Computed values

1. SiCl3F* → SiCl3* + F* on the Si-terminated (10-11) surface of hexagonal MoSi2: rev-vdW-DF2 F-Si distance in the transition state (breaking bond) 1.72 Å, magnitude of the transition state's imaginary frequency (rigid slab) 85 cm-1, net Bader charge on the adsorbate in the transition state -0.41 e, zero-point correction to the forward barrier -0.04 eV
2. SiF* + H* → HF* + Si* on the Si-terminated IrSi(011) surface (b < a < c): rev-vdW-DF2 F-Si distance in the transition state (breaking bond) 2.07 Å, F-H distance in the transition state (forming bond) 1.10 Å, magnitude of the transition state's imaginary frequency (rigid slab) 291 cm-1, net Bader charge on the adsorbate in the transition state 0.79 e, zero-point correction to the forward barrier -0.07 eV